1. silicon, zinc-zinc pair (ZnSi–ZnSi), charge 0, spin 1, about D3d symmetry, nucleus: Si with 4 Si at 2.35 to 2.36 Å, 3.8 Å from the atom with the most spin, mean of 12 alike: PBEsol on HSE06 geometries (remark: the ground state is unsure; probably depends on the cell's size) net spin within the atom's Voronoi cell 0.018 electrons
2. 4H-silicon carbide, hydrogen-chlorine pair (H(i)–Cl(C)), 4H polytype, charge +1, spin 1/2, on the quasi-cubic site of C, about C1 symmetry, nucleus: Si with 4 C at 1.87 to 1.90 Å, 3.31 Å from the atom with the most spin: PBEsol on HSE06 geometries net spin within the atom's Voronoi cell 0.017 electrons